Simulation summary

DSH run on SnGeO₄ (I-4m2, No. 119), at 15 GPa finished: theoretical smallest direct gap = 6.042 eV
evGW0@r2SCAN run on TaIrSi (tantalum iridium silicide) (F-43m, No. 216), -1.5% biaxial strain in the (001) plane finished: theoretical smallest direct gap = 1.976 eV